DFT results

| Compound | Space group | Method | Formation energy per atom [eV per atom] |
|---|---|---|---|
| NbV3O4 | P4mm | HSE | -2.2 |
| GaZr3N5 | P21/c | r²SCAN | -1.4 |
| BaLa3As3S | P42/mcm | r²SCAN | -2.0 |
| TcO3 | Pm-3m | r²SCAN | -1.5 |
| Li8Ti5Mn3Co8Ge8 | I-43m | r²SCAN | -0.4 |
| IrTaNbO7 | Cm | r²SCAN+rVV10 | -2.3 |
| KMgCoFe3O8 | P3 | HSE | -1.6 |
| MnFe2Co2 | R-3m | r²SCAN | -0.1 |
| ZrRh4Ir | F-43m | r²SCAN | -0.2 |
| Sc2GaVN2 | P63/mmc | r²SCAN | -1.4 |
| CaGa4As4 | P-3m1 | r²SCAN+rVV10 | -0.6 |
| Mn2TiSe4 | Cmmm | r²SCAN | -1.0 |
| TaCrC | P4/mmm | r²SCAN | -0.4 |
| Pd3TiO5 | P2/m | HSE | -1.4 |
| CaNiScO4 | P21 | r²SCAN+U | -2.6 |
| NiTi2V2N3 | P63/mmc | r²SCAN | -1.3 |
| Fe2AlVO6 | R3 | r²SCAN+U | -2.3 |
| Ag2GaBO4 | Cmc21 | r²SCAN | -1.5 |
| Al2V2O7 | P-1 | r²SCAN | -2.9 |
| CoAl2 | I4/mmm | r²SCAN | -0.3 |
| Bi2CoMnO6 | C2/c | r²SCAN+U | -1.5 |
| CeVO4 | C2/m | r²SCAN | -3.1 |
| CaNi5N4 | P4/mmm | r²SCAN | 0.1 |
| Bi2PdHfSe6 | P21 | r²SCAN+rVV10 | -0.7 |